Computed values

HfNb2TaC4 in Pmmm, on the lattice of TiNb2TaC4; r²SCAN+D3(BJ)-ATM; calculated band gap E_g: 0.00 eV
TaTi in P21/m, monoclinic; DFT-HSE06; calculated band gap E_g: 0.00 eV
CaGe4O9 in C2, monoclinic, +0.5% isotropic strain within the (010) plane; PBE0-1/3; calculated band gap E_g: 6.74 eV
C3Ge2Si4Ta in Cm, monoclinic; DFT-HSE06; calculated band gap E_g: 0.00 eV
Cu2HgPbS2Te2 in Fmm2; HISS; calculated band gap E_g: 0.00 eV
Mg3S3Se2Zn2 in R3m, rhombohedral, at 2 GPa; DFT-HSE06; calculated band gap E_g: 3.27 eV
MgScZnSn in F-43m; DFT-HSE06; calculated band gap E_g: 0.00 eV
BiClI2Mg3 in Pm, monoclinic; r²SCAN+D4+SOC; calculated band gap E_g: 0.95 eV